Calculated properties

PBEsol run on Al5 Co4 Ta1 (No. 123), (110) surface plane, 4.0 Å thin film finished: near-Fermi-level density of states (DOS, window half-width ≈ 0.2 eV) = 1.226 states/eV per atom
LDA run on ordered Ga₁.₅Al₀.₅Se₀.₅Te₂.₅ (No. 8), (010) surface plane, 6.2 Å thin film (remark: doubtful: it includes the strain energy of another functional's geometry) finished: specific surface energy = 0.5 J/m^2
LDA run on Cu1 Fe1 O1 (No. 129), 2D sheet, number of layers: 1 (remark: not the ground state) finished: theoretical bandgap energy = 0.0 eV
PET-OMat-S (machine-learned potential) run on Lu3ScC3 (Cc) finished: G_Hill = 37.26 GPa, Young's modulus (Voigt–Reuss–Hill average) = 99.36 GPa, maximum phonon frequency at Γ (simulation cell) = 567.5 1/cm, ΔH_mix relative to Sc₄C₃ (I4̄3d) and Lu₄C₃ (I4̄3d) = 7.873 meV per atom, νH = 0.334, longitudinal acoustic velocity (polycrystalline average) = 4.008 km/s
r²SCAN run on ordered AlP₀.₅As₀.₅ (No. 123) finished: compression modulus = 99 GPa
PET-MAD-S 1.6 (machine-learned potential) run on Ca1 Ga1 Ir2 Si1 (No. 129) finished: average volume per atom = 17 Å³/atom
MACE-MPA-0 (machine-learned potential) run on Ru1 Zn4 (No. 87), Cd(Zn), 1-in-20 replacement finished: substitution energy E_sub = 0.5 eV
rMS-RPBEl run on PuCoAl (P-62m) (remark: doubtful) finished: near-Fermi-level density of states (DOS, window half-width ≈ 0.4 eV) = 2.014 states/eV per atom, spin polarization near the Fermi level = 67.75 %, highest spin magnetic moment among all atomic sites = 4.923 μ_B
SevenNet-l3i5 (machine-learned potential) run on Ba1 Na1 Nb2 O6 (No. 123) finished: average volume per atom = 14 Å³/atom
r2SCAN+rVV10 run on Co3 Fe3 Ni1 (No. 107), (110) surface plane, 5.2 Å thin film finished: E_vac − EF = 4.5 eV
MACE-MPA-0 (machine-learned potential) run on Ta5AlSi2 (Fmmm), Pb substituting for Al, 1 in 4 finished: substitution energy E_sub = 2.3 eV
PBEsol run on Sb3 Sn1 Te4 Y8 (No. 166) finished: near-Fermi-level density of states (DOS, window half-width ≈ 0.4 eV) = 0.340 states/eV per atom
r²SCAN run on Ni2 P3 Ti4 (No. 38), vanadium at the titanium position (site 1 of 3), 1-in-16 replacement finished: cell parameter a = 3.447 Å, unit cell dimension b = 10.79 Å, cell parameter along the c axis = 6.292 Å, average distance from the impurity site to the 11 nearest atoms = 2.676 Å, volume change per atom = -0.611 %
r2SCAN+rVV10 run on P1 Si1 (No. 164), V(P)⁰, in the phosphorus-rich limit, using a cell of 36 atoms (remark: doubtful: it includes the strain energy of another functional's geometry) finished: formation enthalpy = 3.1 eV
HSE06 run on Sn2 Sr1 Te3 (No. 12), (010) surface plane, 13.7 Å thin film (remark: doubtful: it includes the strain energy of another functional's geometry) finished: specific surface energy = 0.4 J/m^2
r²SCAN run on Co1 Cu1 S2, (112̄0) thin film, ca. 12 Å thick, in the ordered crystal's own setting, outermost Co sites occupied by Cd finished: E_vac − EF = 5.1 eV
LDA run on hexagonal YGaO₃ (No. 185), Mn(Ga), 1-in-6 replacement (remark: doubtful: it includes the strain energy of another functional's geometry) finished: substitution energy E_sub = 0.4 eV
LDA (VWN) run on Fe15 Pd1 (No. 221), Pd(Fe)⁰ (site 4 of 4), 32-atom supercell finished: near-Fermi-level density of states (DOS, window half-width ≈ 0.4 eV) = 1.010 states/eV per atom, spin polarization near the Fermi level = 0.44 %, total spin magnetic moment of the cell = 71.84 μ_B, highest spin magnetic moment among all atomic sites = 2.501 μ_B
SCAN+rVV10 run on Co1 Mo1 Nb2 (No. 123) finished: magnetic moment per atom = 0.3 μ_B/atom
rev-vdW-DF2 run on Ag3 Al2 Cu2 (No. 160) finished: near-Fermi-level density of states (DOS, window half-width ≈ 0.4 eV) = 0.292 states/eV per atom
HSE06 run on Sc4SnSbTe2 (P2/m) finished: formation energy = -1.1 eV/atom
PBEsol run on Mg1 Ni4 Sc1 (No. 216) finished: near-Fermi-level density of states (DOS, window half-width ≈ 0.4 eV) = 0.828 states/eV per atom
rMS-RPBEl run on ordered PbS₀.₅Se₀.₅ (No. 129), Se(S)⁰, 32-atom supercell, referenced to the pure elements (remark: doubtful: it includes the strain energy of another functional's geometry) finished: formation enthalpy = -0.1 eV
PBEsol run on Fe8Pt (I4/mmm), (100) surface, 17.1 Å film finished: near-Fermi-level density of states (DOS, window half-width ≈ 0.2 eV) = 1.011 states/eV per atom, spin polarization near the Fermi level = -13.81 %, highest spin magnetic moment among all atomic sites = 2.956 μ_B